First-principles data

At the r2SCAN level, a vanadium dopant on a silicon site adjacent to antisite silicon on the carbon sublattice in 4H-silicon carbide (P6₃mc, #186) (polytype 4H, defect charge +3, C position with 4-fold Si coordination at 1.88-1.90 Å) (remark: such values missed their lab check) shows an initial-state C 1s core-level shift (CLS) in binding energy vs. pristine bulk, mean over 2 atoms 2.5 Å from the defect centre of 2.21 eV, an initial-state C 1s core-level shift (CLS) in binding energy vs. pristine bulk, mean over 2 atoms 2.6 Å from the defect centre of 1.98 eV, an initial-state C 1s core-level shift ΔEB with respect to the perfect crystal for the atom at 3.5 Å from the defect centre of 1.63 eV, an initial-state C 1s core-level shift (CLS) in binding energy vs. pristine bulk, mean over 2 atoms 3.7 Å from the defect centre of 1.31 eV and an initial-state C 1s core-level shift ΔEB with respect to the perfect crystal for the atom at 3.8 Å from the defect centre of 1.29 eV.